Calculated properties

Calculations on Sn in Si(001) at +2% strain under Br at Δμ = −0.48 eV with r2SCAN yield an excess surface free energy per unit area of 0.793 J/m^2, a surface-clearing potential of -1.11 eV, an average surface stress f of 0.0902 N/m and a distance in μ from phase coexistence of 0.60 eV.
Calculations on Ga in Ge(001) under +4% strain exposed to Br at Δμ_Br = −0.04 eV with DFT (r2SCAN) yield an excess surface free energy per unit area of 0.258 J/m^2, a surface-clearing potential of -0.881 eV, a distance in μ from phase coexistence of 0.80 eV and a seg. energy of 0.103 eV.